First-principles data

Calculations on an O atom (bonded to 1 In and 2 Ga; to 2 In and 2 Ga without the defect; 3.24 Å from the defect) at an O vacancy holding one H (charge +1; as H on metal; the missing O was bonded to 3 Ga; nearest metals Ga at 1.6 Å, Ga at 2.1 Å, Ga at 2.7 Å, Ga at 2.8 Å and In at 3.3 Å) in non-crystalline InGaZnO4 formed by cooling at 3 kelvin per picosecond with LAK on r2SCAN geometries (remark: such values missed their lab check; a learned potential made the glass; includes a lasting rearrangement of the glass) yield a ¹⁷O quadrupole coupling C_Q (eQV_zz/h) of 3.16 MHz.